When BaAl3 [Cmcm] (compare: mixture) is calculated with PBEsol against the same mixture, the PBEsol energy relative to the mixture of competing phases is 34 meV atom⁻¹.